chalcopyrite-type LiPN2 was studied in HISS, where its calculated electronic band gap at the HISS level equals 5.85 eV and its calculated HISS minimum direct gap minus fundamental gap equals 0.91 eV.
Within HISS, ZnAl3GeN5 [No. 1] is found to have a calculated electronic band gap at the HISS level of 5.39 eV and a calculated HISS minimum direct gap minus fundamental gap of 0.00 eV.
Within HISS, GaPON2 [Cm] is found to have a calculated electronic band gap at the HISS level of 5.89 eV and a calculated HISS minimum direct gap minus fundamental gap of 0.16 eV.
Within HISS, Si2B7P7 [No. 160] is found to have a calculated electronic band gap at the HISS level of 1.39 eV and a calculated HISS minimum direct gap minus fundamental gap of 0.00 eV.